When trigonal BaFeS2O8 (P-3) is calculated with r²SCAN, the theoretical widest gap in the density of states around EF is 2.029 eV and the theoretical occupied-unoccupied gap is 0.858 eV.
When the neutral v_Cu defect (site 2 of 3) in hexagonal AuCu6Sn5 (P-6m2) (relative to the pure elements, supercell of 36 atoms) is calculated with PET-OMat-S (machine-learned potential), the E_form is 0.47 eV.
We ran HSEsol on cubic YPtPdIn (110) (F-43m) (slab thickness = 7.1 Å) and found that its theoretical band gap is 0.00 eV.
We ran GGA-PBEsol on the neutral N_i defect in trigonal Sc3Pt2Ag3 (P31m) (relative to the pure elements, supercell of 24 atoms) and found that its E_form is -0.32 eV.
When the Te_Cl defect in tetragonal cesium silver indium chloride (I4/mmm) (on 1 of 18 sublattice sites) is calculated with PET-OMat-S (machine-learned potential), the substitution energy is 3.03 eV.
When tetragonal PtGaSi (100) (P4/nmm) (slab thickness = 10.3 Å) is calculated with HSE, the theoretical band gap is 0.00 eV.
When monoclinic Pt4CuSn (100) (C2/m) (slab thickness = 8.8 Å) is calculated with GGA-PBEsol, the work function is 5.17 eV.
We ran GGA-PBEsol on hexagonal Mg6In2Ga (P-62m) and found that its theoretical band gap is 0.00 eV.
When the As_Ge defect in trigonal Y3Al4Ge2 (P31m) (on 1 of 6 sublattice sites) is calculated with r²SCAN+SOC, the N(E) within ~0.4 eV of EF is 0.396 states/eV per atom.
We ran GGA-PBEsol on the (111) surface plane of cubic cesium hexachlorocerate(IV) (Fm-3m) (slab thickness = 18.3 Å) and found that its γ_surf is 0.05 J m⁻².
When the neutral v_As defect (site 3 of 7) in monoclinic InAl7As7Sb (Cm) (relative to the pure elements, supercell of 48 atoms) is calculated with r²SCAN (remark: doubtful), the E_form is 4.62 eV.
When a neutral I vacancy (site 2 of 2) in Cs2NbClI5 (I4mm) (36-atom cell) is calculated with mBEEF, the N(E) within ~0.4 eV of EF is 0.707 states/eV per atom.
We ran AK13 on orthorhombic LiBa2Sr2B3N6 (Fmmm) and found that its effective mass of electrons is 1.14 m_0.
When tetragonal Nb4VRu (P4/mmm) is calculated with r²SCAN+SOC, the E_form is -0.14 eV per atom.
We ran GGA-PBEsol on the neutral v_Ti defect (site 2 of 3) in monoclinic H2Ti6O13 (C2/m) (42-atom host supercell) and found that its net spin magnetic moment per cell is 4 μB and its max. atomic spin moment ms is 0.645 μB.
We ran vdW-DF3-opt1 on the Y_La defect in orthorhombic La2Pd4ZnAl3 (C222) (on 1 of 8 sublattice sites) (remark: doubtful: it includes the strain energy of another functional's geometry) and found that its substitution energy is 0.07 eV.
When tetragonal MgLaCuGa2 (I-4m2) is calculated with HSE, the N(E) within ~0.2 eV of EF is 0.361 states/eV per atom.
When hexagonal Sc4C2SSe (P-6m2) is calculated with GGA-PBEsol, the E_form is -1.33 eV per atom.
We ran GGA-PBEsol on the Ir_Co defect (next to 12 Co) in cubic Co7Ni (Fm-3m) (dopant: Ir, 1.79%) and found that its N(E) within ~0.4 eV of EF is 1.143 states/eV per atom, its spin polarisation in the vicinity of the Fermi level is -58.42 %, its net spin magnetic moment per cell is 93.43 μB and its max. atomic spin moment ms is 1.659 μB.
When Ca5Ir3O12 (P-62m) is calculated with HSEsol, the N(E) within ~0.4 eV of EF is 0.274 states/eV per atom.
When a neutral B vacancy (site 2 of 5) in LiB6C (Amm2) (64-atom cell) is calculated with GGA-PBEsol (remark: doubtful: the moment doesn't fit the electron count, so bands are partly filled on this k-mesh), the net spin magnetic moment per cell is 0.853 μB and the max. atomic spin moment ms is 0.156 μB.
When alpha-hafnium diantimonide (010) (slab thickness = 11.2 Å) is calculated with HISS, the work function is 4.45 eV.
We ran r²SCAN on Y2Sc5AlN8 (C2/m) and found that its a-axis lattice constant is 10.11 Å, its lattice parameter b is 4.608 Å and its lattice parameter c is 9.207 Å.
When tetragonal CaCoF4 (001) (I4_1/a) (slab thickness = 5.5 Å) is calculated with HSEsol, the magnetization M is 0.50 μ_B/atom.
When orthorhombic nickel molybdate (110) (Cmcm) (slab thickness = 4.7 Å) is calculated with GGA-PBEsol, the γ_surf is 0.52 J m⁻².
When IrRh2In3 (Cmmm) is calculated with HSE (remark: doubtful: it includes the strain energy of another functional's geometry), the E_form is -0.52 eV per atom.
We ran optB88-vdW on orthorhombic Nb2SnPb3 (Fdd2) and found that its theoretical band gap is 0.00 eV.
When tetragonal CsLiMnTe2 (I-4m2) is calculated with TASK (remark: not the ground state), the max. atomic spin moment ms is 4.530 μB.
We ran optPBE-vdW on hexagonal rubidium nickel tribromide (10-10) (P6_3/mmc) (slab thickness = 18.8 Å) (remark: not the ground state; doubtful: it includes the strain energy of another functional's geometry) and found that its γ_surf is 0.21 J m⁻².
When the neutral F_i defect in orthorhombic MgScAlO4 (Imma) (28-atom host supercell) is calculated with GGA-PBEsol, the theoretical occupied-unoccupied gap is 1.051 eV.
When the (100) surface of ScTi2PtN (I4/mcm) (11.4 Å film) is calculated with GGA-PBEsol, the N(E) within ~0.2 eV of EF is 0.663 states/eV per atom.
When orthorhombic YPd3Au4 (100) (Immm) (slab thickness = 7.9 Å) is calculated with r²SCAN, the work function is 4.46 eV.